Calculated properties

rev-vdW-DF2 predicts that an ordered monolayer of the alcohol C8H18O (R-OH → RO* + H*, R = octyl, H* on a surface anion) on bare wurtzite ZnO(10-10) (2.98 molecules per nm², 1 per cell) (remark: this kind of calculation missed its lab check; such tilts were far too large) has a θ_tilt of the chains (vs surface normal) of 60 °.

rev-vdW-DF2 gives an ordered monolayer of the thiol C18H38S (R-SH → RS* + ½ H2, R = octadecyl) on bare Ru(0001) surface (molecules packed at 3.97 per nm², 1 to a cell) (remark: this kind of calculation missed its lab check; such tilts were far too large) a θ_tilt of the chains (vs surface normal) of 46 °.

rev-vdW-DF2 predicts that an ordered monolayer of the phosphonic acid C8H19O3P (R-PO(OH)2 → RPO3H* + ½ H2, R = octyl) on bare Cu(110) (3.72 molecules per nm², 1 per cell) (remark: this kind of calculation missed its lab check; such tilts were far too large) has a θ_tilt of the chains (vs surface normal) of 50 °.

rev-vdW-DF2 predicts that an ordered monolayer of the alkyne C20H38 (R-C≡CH → RCC* + ½ H2, R = octadecyl) on bare Ni(111) surface (molecules packed at 4.81 per nm², 1 to a cell) (remark: this kind of calculation missed its lab check; such tilts were far too large) has a θ_tilt of the chains (vs surface normal) of 34 °.

rev-vdW-DF2 predicts that an ordered monolayer of the alkyne C12H5F17 (R-C≡CH → RCC* + ½ H2, R = 1H,1H,2H,2H-perfluorodecyl) on bare Rh(111) (2.68 molecules per nm², 1 per cell) (remark: this kind of calculation missed its lab check; such tilts were far too large) has a θ_tilt of the chains (vs surface normal) of 49 °.